Computed values

Task: estimate the r2SCAN result for Si on Ga's site next to interstitial O in β-Ga2O3 (C2/m) (charge -1, on the Ga site with 4 O at 1.84 to 1.87 Å).
Answer: net Bader charge of one oxygen atom located 0.8 Å from the centre of the defect -1.45 e, net Bader charge of one oxygen atom located 1.8 Å from the centre of the defect -1.46 e, q_Bader(O) averaged over 2 atoms 1.9 Å from the defect center -1.46 e, net Bader charge of one gallium atom located 2.2 Å from the centre of the defect 1.95 e, net Bader charge of one gallium atom located 2.3 Å from the centre of the defect 1.98 e and net Bader charge of one oxygen atom located 2.6 Å from the centre of the defect -1.43 e

Q: What does r²SCAN on r²SCAN+rVV10 geometries give for an O atom (bonded to C) of intact adsorbed CO on hydroxylated monoclinic HfO2(-111), with 2.3 terminal OH and 2.3 bridging OH per nm² (coverage 0.76 per nm²) (remark: less sure, as electrons probably drifted into a level that the hole pulls down)?
A: The QTAIM charge of O in the presence of the core hole, including the hole's charge is -0.65 e and the gain in QTAIM electron population of the adsorbate due to the core hole (exaggerates the charge transfer) is 0.49.

Q: What does r2SCAN give for an O atom (bonded to 3 Hf at 2.04 to 2.23 Å; 5.2 Å into the amorphous HfO2 from the electrode's outer plane) in a stack of Ru(0001)/a-HfO2/Ru(0001) (remark: one small model of the interface; the stack has a lower, rebuilt form)?
A: The oxygen net charge from Bader partitioning of the ground-state density is -1.34 e and the electron accumulation on the atom upon its core ionization, counted over bands within approx. 1 eV of the Fermi level is 0.00.

Q: What does r²SCAN on r²SCAN+rVV10 geometries give for a surface O atom (bonded to 3 Ir, and to Sn of the adsorbate; level with the adsorbate-free surface's top heavy atom) beside intact adsorbed Sn(NMe2)4 on Ir(111) slab with a p(2×2) array of O adatoms in threefold fcc positions (¼ monolayer) (coverage 0.98 per nm²) (remark: partly dissociated, with a bond stretched by over 18%)?
A: The atoms-in-molecules (AIM) charge on O in the ground state is -0.91 e and the QTAIM charge of O in the presence of the core hole, including the hole's charge is -0.69 e.

Task: estimate the r²SCAN on r²SCAN+rVV10 geometries result for an O atom (in C6H15O3Si; bonded to C and Si; one of 2 alike) of reacted Si(OEt)4 (split into C6H15O3Si (on Mo and O) and C2H5O (on Mo)) on Mo(110) with half a monolayer of O adsorbed at three-fold hollows in a (2×1) pattern (coverage 0.89 per nm²) (remark: other products may be lower; the hole is probably overscreened in this small cell).
Answer: QTAIM charge of O in the presence of the core hole, including the hole's charge -0.79 e and gain in QTAIM electron population of the adsorbate due to the core hole (exaggerates the charge transfer) 0.31

Task: estimate the r²SCAN on r²SCAN+rVV10 geometries result for an O atom (bonded to O and Si of the surface) of adsorbed atomic O on low-cristobalite SiO2 (101) facet terminated by single silanols at 4.9/nm² (coverage 0.61 per nm²) (remark: at best metastable, as a reacted form is lower; a bond of the surface opens; less sure, as electrons probably drifted into a level that the hole pulls down).
Answer: QTAIM charge of O in the presence of the core hole, including the hole's charge -0.44 e and gain in QTAIM electron population of the adsorbate due to the core hole (exaggerates the charge transfer) 0.64

Task: estimate the r2SCAN result for the Hf_{In}-O_{i} associate in IGZO (No. 10) (Ga and Zn ordered in rows, charge -1, on the O site with 1 Zn at 1.98 Å and 3 In at 2.15 to 2.17 Å and the In site with 6 O at 2.15 to 2.21 Å).
Answer: net Bader charge of one oxygen atom located 3.1 Å from the centre of the defect -1.28 e, net Bader charge of one oxygen atom located 3.6 Å from the centre of the defect -1.31 e, q_Bader(O) averaged over 2 atoms 3.7 Å from the defect center -1.27 e and q_Bader(Zn) averaged over 2 atoms 3.8 Å from the defect center 1.35 e

Q: What does r²SCAN on r²SCAN+rVV10 geometries give for a surface O atom (bonded to H, and to C of the adsorbate; donating an H bond to O; 2.0 Å above the adsorbate-free surface's top heavy atom) beside reacted butanal (turned into C4H9O2 (with OH from the slab, on Ti)) on TiN(111) slab capped by a complete O plane in place of the next N plane, with one O–H bond per three capping O atoms (coverage 1.08 per nm²) (remark: an idealized termination; other products may be lower; the hole is probably overscreened in this small cell)?
A: The QTAIM charge of O in the presence of the core hole, including the hole's charge is -0.74 e.

Task: estimate the r2SCAN result for an O atom (bonded to 2 Ti at 1.94 to 2.00 Å and 2 Hf at 2.54 to 2.56 Å; 1.9 Å into the amorphous HfO2 from the electrode's outer plane) in a stack of amorphous HfO2 between TiN(001) electrodes with 5.2 more O per nm² (remark: one small model of the interface; the stack has a lower, rebuilt form).
Answer: oxygen net charge from Bader partitioning of the ground-state density -1.19 e and electron accumulation on the atom upon its core ionization, counted over bands within approx. 1 eV of the Fermi level -0.01

Q: What does r2SCAN give for the Al_{Zn}-Sn_{Zn} associate in zinc(II) oxide (charge +1)?
A: The net Bader charge of one oxygen atom located 3.8 Å from the centre of the defect is -1.28 e, the q_Bader(Zn) averaged over 4 atoms 4.1 Å from the defect center is 1.27 e, the net Bader charge of one oxygen atom located 4.6 Å from the centre of the defect is -1.28 e and the q_Bader(Zn) averaged over 2 atoms 4.6 Å from the defect center is 1.27 e.

Q: What does r²SCAN on r²SCAN+rVV10 geometries give for a surface O atom (bonded to H and Si, and to Hf of the adsorbate; 0.1 Å below the adsorbate-free surface's top heavy atom) beside intact adsorbed Hf(OMe)4 on Si(100)-(2×1):H,OH with one of each on every dimer and all OH along the same edge of the row (coverage 0.85 per nm²)?
A: The atoms-in-molecules (AIM) charge on O in the ground state is -1.46 e and the QTAIM charge of O in the presence of the core hole, including the hole's charge is -1.09 e.

Q: What does r2SCAN give for the C_{O}-V_{O} associate in monoclinic zirconium dioxide (No. 14) (charge -2, on the O site with 4 Zr at 2.15 to 2.27 Å)?
A: The Bader charge of one O atom 2.9 Å from the defect center (higher value of the 2 types at that distance) is -1.29 e, the q_Bader(O) averaged over 2 atoms 3.0 Å from the defect center is -1.37 e, the net Bader charge of one oxygen atom located 3.2 Å from the centre of the defect is -1.35 e, the net Bader charge of one zirconium atom located 3.2 Å from the centre of the defect is 2.52 e, the net Bader charge of one zirconium atom located 3.3 Å from the centre of the defect is 2.45 e and the net Bader charge of one oxygen atom located 3.3 Å from the centre of the defect is -1.31 e.

Q: What does r2SCAN give for substitutional O on the C site at the (4,2) single Shockley stacking fault on the (0001) plane in silicon carbide (No. 186) (6H polytype, Zhdanov numbers counted towards the Si face, charge 0)?
A: The QTAIM charge of O in the site adjacent to the fault plane is -1.73 e, the d_min(O–X) at the site nearest the fault plane, X = any neighboring atom is 1.877 Å, the Bader charge of O far from the fault is -1.70 e, the O nearest-neighbour distance far from the fault plane is 1.675 Å and the relaxation volume far from the fault is 2.7 Å3.

Task: estimate the r2SCAN result for an additional O atom in a-TiSi (in one cell, at the highest saddle of the easiest endless path, with nearby atoms Si 1.70, Ti 2.05, Ti 2.21, Ti 2.44 Å away) (remark: a learned potential made the glass).
Answer: QTAIM charge on O -1.55 e, approximate partial atomic volume of oxygen 3.8 Å3 and max. host atom displacement (Si moves most) 1.13 Å

Q: What does r²SCAN on r²SCAN+rVV10 geometries give for an O atom (bonded to C, and to Ru of the surface; one of 3 alike) of intact adsorbed tricarbonyl(2,3-dimethylbutadiene)ruthenium on pristine Ru(0001) (coverage 0.99 per nm²) (remark: at best metastable, as a reacted form is lower)?
A: The atoms-in-molecules (AIM) charge on O in the ground state is -1.13 e, the QTAIM charge of O in the presence of the core hole, including the hole's charge is -0.75 e, the gain in QTAIM electron population of the adsorbate due to the core hole (exaggerates the charge transfer) is 0.85 and the spread of the O 1s initial-state shifts across like atoms (highest minus lowest) is 0.08 eV.

Q: What does r2SCAN give for an O atom (bonded to 4 Al at 1.82 to 1.96 Å; 4.3 Å into the amorphous Al2O3 from the electrode's outer plane) in a stack of amorphous Al2O3 layer between (001)-oriented TaN electrodes with an additional 4.8 oxygen atoms per square nanometre (remark: one small model of the interface; the stack has a lower, rebuilt form)?
A: The oxygen net charge from Bader partitioning of the ground-state density is -1.74 e and the electron accumulation on the atom upon its core ionization, counted over bands within approx. 1 eV of the Fermi level is 0.00.